First-principles data

[DFT-HSE06] InAl5Y6O18 (Cm) (remark: doubtful: it includes the strain energy of another functional's geometry): energy of mixing from YInO3 and YAlO3 in the P63cm structure = -1.481 meV/atom